[RPBE] •N≡Ga2Al center near the Si3N4 interface with polar Al0.25Ga0.75N surfaces, 1.0 Å into the Al0.25Ga0.75N from interface 2, the N face, (000-1), of Al0.25Ga0.75N against Si3N4, total charge 0, reaction: N• + H2 → N-H + H (remark: one path at one site in one model; the bonds that change differ from those named; the released atom ends up bonded, not free; an end point may not be fully relaxed; not checked against measurements): energy of the separated products relative to the separated reactants = 0.86 eV